First-principles data

Q: What does rev-vdW-DF2 give for a single Ru adatom on Si0.5Ge0.5(100)-(2×1), with one H on each dimer atom (not restricted to non-reactive adsorption) (remark: the same calculation in r2SCAN+rVV10 missed its lab check; an atom lies within the surface; it reacts with the surface, and a lower structure may well be missing)?
A: The adsorption energy relative to the isolated gas-phase atom (positive = exothermic) is 4.39 eV.